When CaIn2Ni (Cmcm, no. 63) is calculated with r²SCAN+rVV10, the shear modulus G is 36 GPa and the E is 92 GPa. We ran DFT (r2SCAN) on CHf2Zn (P63/mmc, no. 194) and found that its mean atomic volume is 16 Å³/atom. We ran DFT (r2SCAN) on the (31-1) surface of SrZn3O4 (Cm) and found that its surface energy σ is 0.9 J/m^2. We ran DFT (r2SCAN) on knorringite (Cr2Mg3O12Si3) and found that its largest atom-resolved magnetic moment is 2.42 μ_B, its saturation magnetization is 0.00 T and its E(lowest non-FM order) − E(FM) is -1 meV per magnetic atom.